amorphous 10:1:1 indium-gallium-zinc oxide, O atom (bonded to 3 In and 1 Zn; 2.81 Å from the defect) at interstitial H (charge -1; as H on metal; nearest metals Zn at 1.8 Å, In at 1.9 Å, In at 2.9 Å, In at 3.3 Å and In at 3.4 Å) by LAK on r²SCAN geometries (remark: such values missed their lab check; a learned potential made the glass; the structure isn't a minimum in HSE06; usually not the lowest form at this charge) → ¹⁷O NMR quadrupolar coupling parameter C_Q 1.82 MHz
amorphous 1:4:1 indium-gallium-zinc oxide, O atom (bonded to 1 In and 3 Ga; 2.81 Å from the defect) at interstitial H (charge -1; as H on metal; nearest metals Ga at 1.6 Å, Ga at 2.1 Å, In at 3.1 Å, Ga at 3.3 Å and Ga at 3.4 Å) by DFT-r2SCAN (remark: such values missed their lab check; a learned potential made the glass; usually not the lowest form at this charge; includes a lasting rearrangement of the glass) → ¹⁷O NMR quadrupolar coupling parameter C_Q -2.54 MHz, EFG asymmetry parameter η 0.87
amorphous InGaO_x (In/Ga = 1/1), O atom (bonded to 1 In and 2 Ga; 3.46 Å from the defect) at an O vacancy (charge +2; the missing O was bonded to 1 In and 2 Ga; nearest metals Ga at 1.9 Å, Ga at 2.1 Å, In at 2.4 Å, In at 3.4 Å and In at 3.6 Å) by LAK on r²SCAN geometries (remark: such values missed their lab check; a learned potential made the glass) → ¹⁷O NMR quadrupolar coupling parameter C_Q 4.18 MHz
amorphous GaZnO_x (Ga/Zn = 5/1), O atom (bonded to 3 Ga; 3.35 Å from the defect) at an O vacancy holding one H (charge +1; as H on metal; the missing O was bonded to 2 Ga and 1 Zn; nearest metals Ga at 2.0 Å, Ga at 2.0 Å, Zn at 2.6 Å, Ga at 3.1 Å and Ga at 3.3 Å) by LAK on r²SCAN geometries (remark: such values missed their lab check; a learned potential made the glass) → ¹⁷O NMR quadrupolar coupling parameter C_Q 4.72 MHz
amorphous 1:2:1 indium-gallium-zinc oxide, O atom (bonded to 1 In, 1 Ga and 1 Zn; 2.82 Å from the defect) at interstitial H (charge +1; as a hydroxyl; nearest metals In at 2.6 Å, Zn at 2.7 Å, In at 2.8 Å, Zn at 2.9 Å and In at 3.0 Å) by LAK on r²SCAN geometries (remark: such values missed their lab check; a learned potential made the glass) → ¹⁷O NMR quadrupolar coupling parameter C_Q 4.30 MHz
amorphous 2:3:1 indium-gallium-zinc oxide, O atom (bonded to 1 In and 2 Ga at 1.85 to 2.10 Å), defect-free quenched configuration #7 by r²SCAN with semicore states (remark: such values missed their lab check; a learned potential made the glass) → ¹⁷O NMR quadrupolar coupling parameter C_Q 4.59 MHz
amorphous InZnO_x (In/Zn = 1/2), O atom (bonded to 2 In and 3 Zn; 2.53 Å from the defect) at interstitial H (charge -1; as H on metal; nearest metals Zn at 1.6 Å, In at 1.9 Å, Zn at 2.1 Å, Zn at 2.6 Å and Zn at 3.2 Å) by DFT-r2SCAN (remark: such values missed their lab check; a learned potential made the glass; usually not the lowest form at this charge) → ¹⁷O NMR quadrupolar coupling parameter C_Q 1.17 MHz, EFG asymmetry parameter η 0.59
amorphous InZnO_x (In/Zn = 1/5), O atom (bonded to 2 In and 2 Zn; 3.66 Å from the defect) at an O vacancy (charge +2; the missing O was bonded to 4 Zn; nearest metals Zn at 1.9 Å, Zn at 2.0 Å, Zn at 2.1 Å, Zn at 2.9 Å and Zn at 3.3 Å) by LAK on r²SCAN geometries (remark: such values missed their lab check; a learned potential made the glass) → ¹⁷O NMR quadrupolar coupling parameter C_Q -2.18 MHz